DFT results

* orthorhombic Mg1 Se1 (Pmmn): DFT-PBEsol Debye temperature from elastic wave velocities 209.2 K
* rhombohedral La2 Pt1 Te1 (R-3m): optB88-vdW heat of formation -1.39 eV per atom
* TiCr5 (C2/m), -2.4% biaxial strain in the (010) plane, other dimensions held: LDA (VWN) density of states within about 0.2 eV of the Fermi energy 0.629 states/eV per atom
* Rb2KAlF6 (P-3m1): DFT (r2SCAN) effective mass of electrons 0.71 mₑ
* triclinic Cu4 Ge1 S3 Se5 Si1 Zn2 (P1): PET-OMat-S (machine-learned potential) Hill shear modulus 29.50 GPa, E_Hill 76.93 GPa, largest normal-mode wavenumber at the simulation cell's Brillouin-zone center 444.6 cm-1, mixing energy relative to Cu₄Zn₂Si₂Se₅S₃ and Cu₄Zn₂Ge₂Se₅S₃ in the P1 structure -0.563 meV per atom, Hill-averaged Poisson ratio 0.304, v_L (polycrystal) 4.633 km s⁻¹
* rhombohedral Br6 K1 Na1 Pb2 (R3), uniaxially strained by +0.8% along [1-100]: hybrid DFT (HSE06) calculated E_g (direct) 3.538 eV
* tetragonal As1 Bi1 Ga1 In1 (P-4m2), fixed InGaAsSb cell: hybrid DFT (HSE06) lowest ω_opt(Γ) (< 0 if imaginary) 27.63 cm-1
* Na2HgSiS2Se2 (Fmm2): DFT-PBEsol effective mass of electrons 0.20 mₑ
* Al3P2As (P63mc), on the lattice of Ga3P2As: DFT (r2SCAN) calculated E_g (direct) 2.589 eV
* trigonal Cd4 S1 Te5 Zn2 (P3m1): hybrid DFT (HSE06) (remark: doubtful: it includes the strain energy of another functional's geometry) heat of formation -0.58 eV per atom
* trigonal Ge3 Sn1 (P3m1): PET-MAD-S 1.6 (machine-learned potential) average volume per atom 26.1 Å^3/atom
* MgLaCo2P2 (P-3m1): DFT-PBEsol heat of formation -0.84 eV per atom
* V2MoIr (Fm-3m): hybrid DFT (HSE06) (remark: doubtful) mean magnitude of the group velocity on the Fermi surface 3.342 10⁵ m/s
* orthorhombic C3 Ti4 (Cmmm): DFT (r2SCAN) crystal density 4.690 g/cm³, avg. NN distance r_NN 2.116 angstrom, a 6.119 angstrom, unit-cell parameter b 8.601 angstrom, c lattice constant 3.061 angstrom, average distance from the Ti site to the atoms in its nearest-neighbour shell 2.142 angstrom
* tetragonal As1 Au2 Cu1 Te4 (I-42m): TM heat of formation 0.16 eV per atom
* monoclinic Cd1 Pb1 Se4 Sn2 (P2/m), +0.8% (001) biaxial strain: DFT (LDA) average volume per atom 25.3 Å^3/atom
* monoclinic Ge1 S3 Se1 Sn1 (Pm): SCAN (remark: doubtful: it includes the strain energy of another functional's geometry) heat of formation -0.30 eV per atom
* hexagonal Ir1 Ru2 (P-6m2): hybrid DFT (HSE06) average volume per atom 13.5 Å^3/atom
* ZrNiSb (P63mc), on the lattice of TiNiSb: DFT-PBEsol resistivity ρ at 300 K 47.0 μΩ-cm
* tetragonal Ba2 O4 V1 (I4/mmm): optB86b-vdW+U max. atomic spin moment m_s 0.982 μ_B
* trigonal S3 Se3 V1 Zr2 (P3m1): DFT (LDA) density of states within about 0.2 eV of the Fermi energy 0.342 states/eV per atom, electron spin polarization in an energy window around E_F 81.97 %, max. atomic spin moment m_s 1.132 μ_B
* rhombohedral Ge4 S3 Te1 (R3m): hybrid DFT (HSE06) calculated E_g (direct) 1.224 eV
* Sr2OIBr (Ima2), -0.75% biaxial strain in the (100) plane: hybrid DFT (HSE06) calculated band gap E_g 4.75 eV
* TaNb3Se2 (P4mm), +1.5% biaxial strain in the (001) plane: r2SCAN+D3(BJ) calculated band gap E_g 0.00 eV
* IrO2 (P42/mnm), +3% uniaxial strain along [001], other dimensions held: optB88-vdW calculated band gap E_g 0.00 eV; vs experiment: unstrained IrO2 (rutile, P42/mnm): band gap 0 eV (metallic, no gap)
* AgCuAl6 (Fm-3m): SCAN average volume per atom 15.5 Å^3/atom
* rhombohedral Be1 Hg1 S4 Zn2 (R3m): r2SCAN+D3(BJ)+SOC (remark: doubtful: it includes the strain energy of another functional's geometry) heat of formation -0.83 eV per atom
* hexagonal P1 Y1 Zn1 (P-6m2), fixed YCuP cell: hybrid DFT (HSE06) calculated band gap E_g 0.00 eV
* trigonal Ag3 Te2 (P-3m1): PET-OMAD-S (machine-learned potential) B_0 62 GPa
* cubic Ag1 Cs1 F6 Fr1 Ga1 (F-43m): DFT (r2SCAN) crystal density 6.208 g/cm³, avg. NN distance r_NN 2.219 angstrom, a 8.848 angstrom, average distance from Fr to its 12 nearest neighbors 3.143 angstrom, average distance from Cs to its 12 nearest neighbors 3.143 angstrom
* trigonal Ga5 In1 Sb6 (P3m1), -2% (10-10) biaxial strain: DFT (r2SCAN) average volume per atom 29.0 Å^3/atom
* rhombohedral Ag1 B1 Pt2 (R3m): DFT (r2SCAN) calculated band gap E_g 0.00 eV